{"compound": "BaMg2Au intermetallic", "space_group": "R3m, #160", "method": "PET-OMAD-S (machine-learned potential)", "average volume per atom [Å^3/atom]": 29.0}
{"compound": "Sc2Ag3 intermetallic", "space_group": "I4/mmm, #139", "method": "PBEsol", "average volume per atom [Å^3/atom]": 18.6}
{"compound": "PtIrGeSi3", "space_group": "Cm", "method": "HSE06", "average volume per atom [Å^3/atom]": 15.9}
{"compound": "Ti8CoRhAl6 intermetallic", "space_group": "P1, #1", "method": "PBEsol", "average volume per atom [Å^3/atom]": 15.3}
{"compound": "ordered Ba3Al0.5In1.5O6", "space_group": "Amm2, #38", "method": "MACE-MPA-0 (machine-learned potential)", "average volume per atom [Å^3/atom]": 17.4}
{"compound": "MgTaZnSn", "space_group": "P-1", "method": "PBEsol", "average volume per atom [Å^3/atom]": 17.8}
{"compound": "MgHf2Ir3 intermetallic", "space_group": "P4/mmm, #123", "method": "r2SCAN", "average volume per atom [Å^3/atom]": 16.7}
{"compound": "Zn4Ga intermetallic", "space_group": "C2/m, #12", "method": "PBEsol", "average volume per atom [Å^3/atom]": 14.9}